At the SevenNet-0 (machine-learned potential) level, Sb substituting for Ge (site 2 of 2) in Y8Ge5S (I-4) (1 in 10) shows a substitution energy of -0.4 eV.
According to LDA, Fe2PdNi (I4/mmm, No. 139) has a magnetic moment per atom of 1.6 μ_B/atom.
According to r²SCAN, the point defect V_F⁰ (site 1 of 3) in AgCu4F8 (C2/m, No. 12) (26-atom supercell) has an average outward movement of the atoms coordinating the defect site of -0.176 Å and a maximum change in position of a host atom of 1.408 Å.
According to r²SCAN, the point defect Pd_Ni (site 1 of 3) in parkerite-type Ni3Bi2Se2 (1/12 substitution) has a unit cell dimension a of 11.32 Å, a cell length b of 8.242 Å, a lattice parameter c of 8.101 Å, a doped-site bond distance d_avg, averaged over the 2 nearest neighbours of 2.440 Å and a relative variation of the volume per atom of 1.293 %.